Within WC, orthorhombic SnGeSi₄O₁₂ (space group C222, orthorhombic) (remark: doubtful: it includes the strain energy of another functional's geometry) is found to have a formation energy referenced to the C222 phases of GeSi₂O₆ and SnSi₂O₆ of 2.890 meV per atom.